{"formula": "hydroxylated monoclinic ZrO2(-111), with 4.5 bridging OH per nm²", "case": "surface O atom (bonded to 2 Zr; accepting an H bond from N; 0.4 Å below the adsorbate-free surface's top heavy atom) beside reacted HfCp(NMe2)3 (turned into C11H24HfN3 (with H from the slab, on O)), coverage 0.75 per nm²", "xc": "r2SCAN+rVV10", "remark": "other products may be lower", "shortest bond length O-Zr [Å]": 1.99, "longest bond length O-Zr [Å]": 2.04, "hydrogen-bond length from H to its acceptor (accepted from N) [Å]": 1.65}